Crystal  Symmetry  Method  Volume [Å³ per atom]
Ga7AlP8  P3m1  PET-MAD-S 1.6+D3(BJ) (machine-learned potential)  20